Calculated properties

Co7Cu in No. 225, neutral Co vacancy (V_Co) (next to 12 Co), supercell of 32 atoms by r2SCAN meta-GGA -> mean radial displacement of the defect's first coordination shell (positive outward) -0.050 angstrom, displacement d_max of the most displaced host atom 0.050 angstrom
ZrAgAl in I4mm by r2SCAN meta-GGA -> average volume per atom 18.2 Å3/atom
Pt5SnSb in No. 123, neutral Pt vacancy (V_Pt) (12-fold site), supercell of 28 atoms by DFT (PBEsol) -> mean density of states in a window of roughly ±0.4 eV centred on E_F 0.348 states/eV per atom
wurtzite-derived ZnSiN2, As incorporated on the Si sublattice (As_Si), sublattice concentration 1/8 by HSEsol -> calculated max. energy gap near E_F 2.611 eV, calculated highest occupied to lowest unoccupied eigenvalue gap 1.093 eV, net magnetic moment of the simulation cell (spin only) 1 μB, largest atomic spin magnetic moment 0.230 μB
Sc8C3NS3 in R-3m, Hf substituting for Sc (6-fold site), 1 in 16 by HSE06 hybrid DFT -> mean density of states in a window of roughly ±0.4 eV centred on E_F 0.227 states/eV per atom
monoclinic As2Te3 by r²SCANh -> calculated max. energy gap near E_F 0.697 eV, calculated highest occupied to lowest unoccupied eigenvalue gap 0.697 eV; vs experiment: band gap 1.0 eV (monoclinic, 0 K)
Ba2MgAg2 in No. 127, neutral interstitial Ag (Ag_i), pure-element reservoirs, 30-atom supercell by DFT (PBEsol) -> ΔE_f 0.40 eV
RaPbTeO6(11-20) in No. 149, 11.0 Å thick film by DFT (PBEsol) (remark: doubtful: the cell isn't fully relaxed) -> IP 6.81 eV
Sc2PdGa3(10-10) in No. 194, 13.7 Å thick film by SOGGA (remark: doubtful: it includes the strain energy of another functional's geometry) -> surface formation energy 1.45 J m-2
MnPdO4 in No. 12, neutral O vacancy (V_O) (next to 1 Mn and 2 Pd), supercell of 36 atoms by PBEsol+DMFT (remark: not the ground state) -> long-time d-shell moment in the paramagnet (maximum over sites) 3.018 μB, maximum equal-time d-shell moment 3.228 μB
monoclinic ZnAs2(001), 11.7 Å thick film by r2SCAN meta-GGA -> IP 5.21 eV
zinc-blende GaN, Co incorporated on the Ga sublattice (Co_Ga), sublattice concentration 1/16 by DFT (PBEsol) -> energy of substitution 3.19 eV
Fe5Pt4Pd(101) in No. 123, 10.6 Å thick film by HSE06 hybrid DFT -> work function Φ 4.53 eV
PtPd8As2 in C2/m, (110) surface, 11.5 Å film by r2SCAN meta-GGA -> mean density of states in a window of roughly ±0.2 eV centred on E_F 0.608 states/eV per atom
Ti3Mo3PtAl in R3, Ga substituting for Al, 1 in 4 by r²SCAN+SOC (remark: doubtful: it includes the strain energy of another functional's geometry) -> energy of substitution -0.05 eV
Ge4Si11C in Pm, neutral Si vacancy (site 3 of 11), 32-atom cell by r²SCAN+D3(BJ) -> mean density of states in a window of roughly ±0.4 eV centred on E_F 0.087 states/eV per atom
Zr2Hf4SeS in No. 38 by DFT (PBEsol) -> formation energy -0.77 eV per atom
SrPdP(11-20) in No. 187, 6.1 Å thick film by r²SCAN+D3(BJ)-ATM+SOC -> surface formation energy 1.29 J m-2
Pd3Ag2Sn(001) in No. 10, 6.9 Å thick film by DFT (PBEsol) -> work function Φ 4.70 eV
hexagonal TaB2, P incorporated on the B sublattice (P_B), sublattice concentration 1/16 by HSE06 hybrid DFT -> mean density of states in a window of roughly ±0.4 eV centred on E_F 0.291 states/eV per atom
Pd2CuIn4(10-11) in No. 166, 7.3 Å thick film by SevenNet-l3i5 (machine-learned potential) -> surface formation energy 0.62 J m-2
GdCoSi3 in No. 107, Al incorporated on the Si sublattice (Al_Si) (5-fold site), sublattice concentration 1/15 by DFT (PBEsol) -> mean density of states in a window of roughly ±0.4 eV centred on E_F 0.367 states/eV per atom, spin polarization around the Fermi energy -15.07 %, net magnetic moment of the simulation cell (spin only) 34.31 μB, largest atomic spin magnetic moment 6.923 μB
LiNbRhIn in No. 216 by r²SCAN+SOC (remark: doubtful) -> conduction-band effective mass 0.32 m₀
MoPt5 in P-62m by PET-OMat-S (machine-learned potential) -> lowest q = 0 optical phonon frequency ν_opt (minus sign if imaginary) 63.13 cm-1
NbMoN2 in No. 187, neutral N vacancy (V_N), supercell of 36 atoms by DFT (PBEsol) -> mean density of states in a window of roughly ±0.4 eV centred on E_F 0.374 states/eV per atom
CaAl2Se4(100) in No. 97, 14.9 Å thick film by DFT (PBEsol) -> electron affinity (EA) 3.35 eV
Mg3Au2Zn2 in Cmmm by r2SCAN meta-GGA -> average volume per atom 17.1 Å3/atom
HfTaNi6 in P-6m2, Pd substituting for Ni (site 1 of 2), 1 in 18 by SOGGA -> energy of substitution -0.06 eV
GaNbO4 in No. 12, Se incorporated on the O sublattice (Se_O) (site 1 of 4), sublattice concentration 1/24 by r²SCAN+D3(BJ) -> energy of substitution 5.16 eV
perovskite YGaO3, Cd incorporated on the Ga sublattice (Cd_Ga), sublattice concentration 1/8 by r2SCAN meta-GGA -> net magnetic moment of the simulation cell (spin only) 1 μB, largest atomic spin magnetic moment 0.199 μB
WNi6Cu5 in No. 65 by SevenNet-l3i5 (machine-learned potential) -> B_0 171 GPa
SrTeO4(001) in No. 15, 6.2 Å thick film by HSE06 hybrid DFT -> IP 7.32 eV